Calculated properties

HSE06 predicts that TiRh7 intermetallic in Fm-3m, #225 (+3% (001) biaxial strain, out-of-plane dimension fixed) has a calculated band gap of 0.00 eV.

PBEsol predicts that calcium yttrium sulfide (Ca2YS3) in P-3m1, #164 (uniaxial ε_[0001] = +3%, ε⊥ = 0) has a density of states within about 0.2 eV of the Fermi level of 0.218 states/eV per atom, an energy relative to the unstrained cell of 7.184 meV/atom and a uniaxial stress, positive in tension of 3.528 GPa.

DD-RSH-CAM predicts that hafnium zirconium titanium sulfide (HfZrTiS6) in Cm, #8 (-1.2% axial strain in the [010] direction) has a calculated smallest direct gap of 1.483 eV.

PET-OMat-S (machine-learned potential) gives As2Ga5N2P in R3m, #160 a bulk modulus of 81 GPa.

BEEF-vdW gives LiCuInAlTe4 in I-4 a formation energy of -0.49 eV per atom.

PBEsol predicts that lanthanum ruthenium cobalt arsenide (LaRuCoAs2) in I-4m2, #119 has a density of states within about 0.2 eV of the Fermi level of 0.565 states/eV per atom, a shear modulus (Hill average) of 52.88 GPa, a Young's modulus (Hill average) of 137.8 GPa, an elastic constant C11 of 222.4 GPa, an elastic constant C12 of 95.38 GPa and an elastic constant C13 of 89.62 GPa.

TM gives ordered Mg0.6Zn0.4Se0.4Te0.6 in R3m, #160 (remark: doubtful: it includes the strain energy of another functional's geometry) a formation energy of -0.73 eV per atom.

LDA gives BMg2N3Zn in P63/mmc, #194 a formation energy of -1.09 eV per atom.